Compound & Symmetry & System & Functional & Remark & Result \\
\hline
ScMgTlCl$_6$ & P312, No. 149 & - & GGA-PBEsol & - & Debye temperature Θ$_D$ from the average sound velocity 178.9 K \\
Al$_3$Pd$_2$Sr & P6/mmm, No. 191 & - & LAK & - & formation energy from the elements -0.65 eV atom⁻¹ \\
Ag4SiGeS6 & Cm & - & GGA-PBEsol & without LO-TO splitting & maximum zone-center phonon frequency (no LO-TO splitting) 549 cm-1 \\
PtCuWV & Pmmm, No. 47 & - & HSE & - & lowest zone-center optical phonon frequency (negative if imaginary) 106.5 cm-1 \\
tricopper nitride & Pm-3m, No. 221 & biaxially strained by +0.8% in the (110) plane & MS-B86bl & - & strain energy E$_s$ 0.530 meV atom⁻¹; average in-plane stress (σ$_{xx}$ + σ$_{yy}$)/2 (tensile > 0) 1.273 GPa \\
Co2FeAl & Fm-3m & -2% biaxial strain in the (001) plane & HSE & - & calculated bandgap energy 0.00 eV \\
Mg3Te2Se & Immm & - & vdW-DF2 & - & formation energy from the elements -0.98 eV atom⁻¹ \\
Nb$_7$Ta$_2$ & C2/m, No. 12 & biaxially strained by +2% in the (100) plane & optB88-vdW & - & mean density of states in a window of roughly ±0.2 eV centred on E$_F$ 1.446 states/eV per atom \\
CrRbKH$_5$ & Pmmm, No. 47 & - & r²SCAN+rVV10 & not the ground state; doubtful & effective mass of electrons 0.76 mₑ \\
SnCoFe$_2$ & F-43m, No. 216 & - & PET-OMat-S (machine-learned potential) & - & v$_L$ (polycrystal) 5.068 km/s; aggregate shear-wave velocity V$_S$ 2.722 km/s; Debye temperature Θ$_D$ from the average sound velocity 381.9 K \\
SrGe2 & R-3m & - & optPBE-vdW & - & lowest zone-center optical phonon frequency (negative if imaginary) 98.30 cm-1 \\
ScNi2Si & P63/mmc & - & r²SCAN-L & - & formation energy from the elements -0.70 eV atom⁻¹ \\
VAu$_3$S$_3$Se & R3m, No. 160 & - & LDA+U & - & orientationally averaged effective hole mass (harmonic average) 0.515 mₑ \\
CuLa$_2$ & I4/mcm, No. 140 & - & GGA-PBEsol & - & V/N 26.5 Å^3/atom \\
Ga4PN3 & Pm-3m & - & r²SCAN+SOC & - & calculated bandgap energy 0.00 eV \\
PtRuMoW & Ama2, No. 40 & lattice fixed to that of NbMoRuPt & HSEsol+SOC & - & calculated bandgap energy 0.00 eV \\
RhPbCl$_6$ & R-3m, No. 166 & - & GGA-PBEsol & doubtful & V/N 31.8 Å^3/atom \\
Cu$_2$Co$_3$La & P6/mmm, No. 191 & - & HSE & - & calculated bandgap energy 0.00 eV \\
Fe$_5$Mn$_3$ & R32, No. 155 & - & r²SCAN & - & V/N 13.2 Å^3/atom \\
TaTlBa$_2$O$_6$ & Fm-3m, No. 225 & - & BEEF-vdW & - & formation energy from the elements -2.49 eV atom⁻¹ \\
VMo & Pm-3m & - & GW (G0W0@PBE) & - & calculated bandgap energy 0.00 eV \\
RbKAuAs & Ama2 & - & SCAN+rVV10 & - & formation energy from the elements -0.63 eV atom⁻¹ \\
Ir2Bi2SeS & P21 & - & r²SCAN+D3(BJ) & - & calculated bandgap energy 0.84 eV \\
Y$_2$ZnMg$_3$Si$_4$ & Fmmm, No. 69 & - & PET-MAD-S 1.6 (machine-learned potential) & - & bulk modulus B$_0$ 74 GPa \\